Computed values

Q: What does r2SCAN+U give for triclinic Na2 Ni7 O14 (space group P-1)?
A: The calculated band gap is 0.74 eV.

Task: estimate the DFT-HSE06 result for triclinic C17H19ClO (space group P-1).
Answer: calculated band gap 5.12 eV

Task: estimate the r2SCAN+rVV10 result for monoclinic C7H16B9N (space group Cc).
Answer: calculated band gap 2.72 eV

Task: estimate the DFT-HSE06 result for monoclinic Li1 Na2 Np3 S6 (space group C2/m).
Answer: calculated band gap 1.53 eV

Task: estimate the DFT-r2SCAN result for Ga3Al5 (space group Fmmm).
Answer: calculated band gap 0.00 eV

Task: estimate the DFT-HSE06 result for monoclinic Ba1 Bi1 C2 O6 (space group C2/c).
Answer: calculated band gap 0.00 eV

Task: estimate the DFT-HSE06 result for monoclinic C2H14N2O6P2 (space group P21/c).
Answer: calculated band gap 7.90 eV

Q: What does DFT-HSE06 give for orthorhombic Cu1 Na1 S3 U1 (space group Cmcm)?
A: The calculated band gap is 2.22 eV.

Task: estimate the DFT-r2SCAN result for tetragonal Al2 Ir2 Sc1 (space group P4/mbm).
Answer: calculated band gap 0.00 eV

Q: What does DFT-HSE06 give for orthorhombic Cu2 Pd1 Te4 (space group Imma)?
A: The calculated band gap is 0.00 eV.

Task: estimate the DFT-HSE06 result for monoclinic Ag2IF·H2O (space group P21).
Answer: calculated band gap 2.24 eV

Q: What does DFT-HSE06 give for monoclinic Cu2 O19 Rb2 Si8 (space group P21/m)?
A: The calculated band gap is 4.70 eV.

Q: What does DFT-HSE06 give for orthorhombic Al1 Ba2 Te5 Ti1 (space group Cmc21)?
A: The calculated band gap is 1.70 eV.

Task: estimate the DFT-r2SCAN result for rhombohedral Fe9 Ti2 Y1 (space group R-3m).
Answer: calculated band gap 0.00 eV

Task: estimate the DFT-r2SCAN result for cubic Ag1 Ba1 Pd1 Sr1 (space group F-43m).
Answer: calculated band gap 0.00 eV

Task: estimate the r2SCAN+U+rVV10 result for monoclinic Fe1 H2 I5 (space group P21/m).
Answer: calculated band gap 1.09 eV